DFT results

BeGa2S4 [I-4], face: (1 0 2)
functional: a search for surface states (r²SCAN)
computed combined extension of occupied and unoccupied surface states into the gap: 1.17 eV
computed intrusion of filled surface bands into the bulk gap: 0.76 eV
computed in-gap extent of unoccupied surface states below the bulk CBM: 0.41 eV

Bi2Zr4O11 [C2/c], face: (0 0 1)
functional: a search for surface states (r²SCAN)
computed combined extension of occupied and unoccupied surface states into the gap: 0.04 eV
computed intrusion of filled surface bands into the bulk gap: 0.00 eV
computed in-gap extent of unoccupied surface states below the bulk CBM: 0.04 eV

In2AlP3 [Cc]
functional: a search for surface states (r²SCAN+rVV10)
remark: may differ on a face or cut of like energy
computed combined extension of occupied and unoccupied surface states into the gap: 0.34 eV
computed intrusion of filled surface bands into the bulk gap: 0.00 eV
computed in-gap extent of unoccupied surface states below the bulk CBM: 0.34 eV

CuRhSnS4 [Imma]
functional: a search for surface states (r²SCAN)
remark: may differ on a face or cut of like energy
computed combined extension of occupied and unoccupied surface states into the gap: 0.87 eV

wurtzite-stannite Cu2MgSiS4, face: (0 1 0), atoms: as cut
functional: a search for surface states (r²SCAN+rVV10)
computed combined extension of occupied and unoccupied surface states into the gap: 0.24 eV
computed intrusion of filled surface bands into the bulk gap: 0.00 eV
computed in-gap extent of unoccupied surface states below the bulk CBM: 0.23 eV

BiInS2 [P21/c]
functional: a search for surface states (r²SCAN)
remark: a narrow gap among heavy atoms, without spin-orbit coupling
computed combined extension of occupied and unoccupied surface states into the gap: 0.00 eV
computed intrusion of filled surface bands into the bulk gap: 0.00 eV
computed in-gap extent of unoccupied surface states below the bulk CBM: 0.00 eV

CdBe4Te5 [I-4]
functional: a search for surface states (r²SCAN)
remark: may differ on a face or cut of like energy
computed combined extension of occupied and unoccupied surface states into the gap: 0.34 eV
computed intrusion of filled surface bands into the bulk gap: 0.00 eV
computed in-gap extent of unoccupied surface states below the bulk CBM: 0.34 eV

LaLuO3 [Pnma], face: (1 2 1)
functional: a search for surface states (r²SCAN)
computed combined extension of occupied and unoccupied surface states into the gap: 0.68 eV
computed intrusion of filled surface bands into the bulk gap: 0.13 eV
computed in-gap extent of unoccupied surface states below the bulk CBM: 0.55 eV

Ag2HgSnTe2S2 [C2]
functional: a search for surface states (r²SCAN+rVV10)
remark: may differ on a face or cut of like energy; a learned potential puts a cut that couldn't be used 0.14 J/m² lower; a narrow gap among heavy atoms, without spin-orbit coupling
computed combined extension of occupied and unoccupied surface states into the gap: 0.19 eV
computed intrusion of filled surface bands into the bulk gap: 0.19 eV
computed in-gap extent of unoccupied surface states below the bulk CBM: 0.00 eV

Cu2SiTe3 [Cc]
functional: a search for surface states (r²SCAN+rVV10)
remark: may differ on a face or cut of like energy; a narrow gap among heavy atoms, without spin-orbit coupling
computed combined extension of occupied and unoccupied surface states into the gap: 0.40 eV

Zn2AlO2N [Cmc21]
functional: a search for surface states (r²SCAN)
remark: may differ on a face or cut of like energy
computed combined extension of occupied and unoccupied surface states into the gap: 0.35 eV
computed intrusion of filled surface bands into the bulk gap: 0.35 eV

Hg2CdZnS4 [I-4]
functional: a search for surface states (r²SCAN+rVV10)
remark: may differ on a face or cut of like energy
computed combined extension of occupied and unoccupied surface states into the gap: 0.06 eV
computed intrusion of filled surface bands into the bulk gap: 0.06 eV
computed in-gap extent of unoccupied surface states below the bulk CBM: 0.00 eV

AlSnO(BO3) [Pnma], face: (1 0 1)
functional: a search for surface states (r²SCAN)
remark: may differ on a face or cut of like energy
computed combined extension of occupied and unoccupied surface states into the gap: 0.60 eV
computed intrusion of filled surface bands into the bulk gap: 0.02 eV
computed in-gap extent of unoccupied surface states below the bulk CBM: 0.57 eV

IrSb2 [P21/c]
functional: a search for surface states (r²SCAN)
remark: may differ on a face or cut of like energy
computed combined extension of occupied and unoccupied surface states into the gap: 0.56 eV

Cu2ZnSiTe2Se2 [C2], face: (1 0 1)
functional: a search for surface states (r²SCAN)
computed combined extension of occupied and unoccupied surface states into the gap: 0.40 eV
computed intrusion of filled surface bands into the bulk gap: 0.00 eV
computed in-gap extent of unoccupied surface states below the bulk CBM: 0.40 eV

MgHfN2 [I41/amd], face: (1 0 0)
functional: a search for surface states (r²SCAN)
computed combined extension of occupied and unoccupied surface states into the gap: 0.07 eV
computed intrusion of filled surface bands into the bulk gap: 0.07 eV
computed in-gap extent of unoccupied surface states below the bulk CBM: 0.00 eV

defect chalcopyrite cadmium selenogallate [I-4], face: (1 0 2)
functional: a search for surface states (r²SCAN+rVV10)
computed combined extension of occupied and unoccupied surface states into the gap: 0.69 eV
computed intrusion of filled surface bands into the bulk gap: 0.69 eV
computed in-gap extent of unoccupied surface states below the bulk CBM: 0.00 eV

LaZn2PN4 [I-42m], face: (1 0 2)
functional: a search for surface states (r²SCAN)
computed combined extension of occupied and unoccupied surface states into the gap: 0.28 eV
computed intrusion of filled surface bands into the bulk gap: 0.10 eV
computed in-gap extent of unoccupied surface states below the bulk CBM: 0.18 eV

ZnGeAsP [Cc], face: (0 1 0)
functional: a search for surface states (r²SCAN+rVV10)
remark: may differ on a face or cut of like energy
computed combined extension of occupied and unoccupied surface states into the gap: 0.56 eV
computed intrusion of filled surface bands into the bulk gap: 0.00 eV
computed in-gap extent of unoccupied surface states below the bulk CBM: 0.56 eV

AgAsO3 [P-1]
functional: a search for surface states (r²SCAN+rVV10)
computed combined extension of occupied and unoccupied surface states into the gap: 0.04 eV
computed intrusion of filled surface bands into the bulk gap: 0.04 eV
computed in-gap extent of unoccupied surface states below the bulk CBM: 0.00 eV

β-NaFeO2-type zinc germanium dinitride, face: (1 0 0)
functional: a search for surface states (r²SCAN)
computed combined extension of occupied and unoccupied surface states into the gap: 0.90 eV
computed intrusion of filled surface bands into the bulk gap: 0.59 eV
computed in-gap extent of unoccupied surface states below the bulk CBM: 0.31 eV

CuMg2AlSe4 [Pmn21]
functional: a search for surface states (r²SCAN)
computed combined extension of occupied and unoccupied surface states into the gap: 0.12 eV
computed intrusion of filled surface bands into the bulk gap: 0.12 eV
computed in-gap extent of unoccupied surface states below the bulk CBM: 0.00 eV

RuGa2 [Fddd]
functional: a search for surface states (r²SCAN)
remark: may differ on a face or cut of like energy
computed combined extension of occupied and unoccupied surface states into the gap: 0.27 eV

Ba2Sc2O5 [Ima2], face: (0 1 0)
functional: a search for surface states (r²SCAN)
computed combined extension of occupied and unoccupied surface states into the gap: 0.32 eV
computed intrusion of filled surface bands into the bulk gap: 0.20 eV
computed in-gap extent of unoccupied surface states below the bulk CBM: 0.12 eV